When Mn6GaSn in P-6m2 (-1.6% uniaxial strain along [0001]) is calculated with GGA-PBEsol, the average volume per atom is 12 Å3/atom.
We ran HSE06@PBE on monoclinic Ca3SO6 in P21/m, no. 11 (lattice fixed to that of Pb3SO6) and found that its theoretical Eg (direct) is 3.991 eV.
We ran MACE-MPA-0 (machine-learned potential) on Pb4GeSeTe4 in R3m (+1.6% biaxial strain in the (0001) plane) and found that its average volume per atom is 33 Å3/atom.
We ran r²SCAN on pyrite-type MgTe2 ((111) in-plane biaxial strain of +3%, no out-of-plane cell relaxation) and found that its direction-averaged hole mass mh (harmonic mean) is 0.599 m_e, its strain energy per atom is 15.40 meV/atom and its avg. in-plane stress (+ = tension) is 2.632 GPa.